First-principles data

Task: estimate the HSE06 hybrid DFT result for a pair made of a Ta-on-Hf substitution and an In-on-Hf substitution in monoclinic HfO$_2$ in P2$_1$/c.
Answer: binding energy (positive if bound) for Fermi level in the middle of the gap 0.31 eV, binding energy (positive if bound) for Fermi level at the conduction band minimum -0.12 eV and binding energy (positive if bound) for neutral defects 4.29 eV